Within DFT-r2SCAN, an In atom (bonded to 5 O; 3.20 Å from the defect) at interstitial H (charge +1; as a hydroxyl; nearest metals Ga at 2.4 Å, Ga at 2.6 Å, Zn at 2.7 Å, Zn at 2.9 Å and In at 3.2 Å) in InGaZnO4 in a low-density amorphous state at 4.75 g/cm³ (remark: not checked against measurements; a learned potential made the glass; without the cell's charged background, about 0.2 eV higher per unit of positive charge; with the core hole its sign may differ) is found to have an initial-state In 1s binding-energy shift (relative to its element's mean in the defect-free film) of 0.01 eV and an initial-state In 1s binding-energy shift (relative to the same atom without the defect) of 0.17 eV.